DFT results

wurtzite GaN [P63mc], B on Ga's site next to interstitial N, charge 0, Cs symmetry, local vibrational mode: the 7th highest of 10, in a phonon gap | r2SCAN | vibration angle of the defect's N atom with respect to the c-axis: 43 deg
ZnO, (Al_Zn–Ag_Zn) defect complex, charge 0, C1 symmetry, local vibrational mode: the 7th highest of 8, in a phonon gap | r2SCAN | vibration angle of the defect's Al atom with respect to the c-axis: 22 deg